HISS gives a Si dangling bond (backed by three Si, a centre of the Pb family) near the interface of HfO2/SiO2 on a Si(110) substrate (0.8 Å into the Si from interface 4, the lower (110) face of Si against SiO2, total charge 0, reaction: Si• + H2 → Si-H + H) (remark: one path at one site in one model; the released atom ends up bonded, not free; the same calculation in HSE06 missed its lab check) an energy of the initial state relative to the neutral dangling bond alone and H2 in the gas of 0.29 eV, an energy of the transition state relative to the neutral dangling bond alone and H2 in the gas of 1.09 eV and an energy of the final state relative to the neutral dangling bond alone and H2 in the gas of 0.24 eV.

DFT (r2SCAN) predicts that a Si dangling bond (backed by three O) near the interface of SiO2 on Si(001) under 1.5% biaxial compression (3.6 Å into the amorphous SiO2 from interface 2, total charge 0, reaction: Si• + H2 → Si-H + H) (remark: one path at one site in one model; the same calculation in HSE06 missed its lab check) has an energy of the initial state relative to the neutral dangling bond alone and H2 in the gas of -0.02 eV, an energy of the transition state relative to the neutral dangling bond alone and H2 in the gas of 0.44 eV, an energy of the final state relative to the neutral dangling bond alone and H2 in the gas of 0.36 eV and a reaction energy from separated reactants to separated products of 0.43 eV.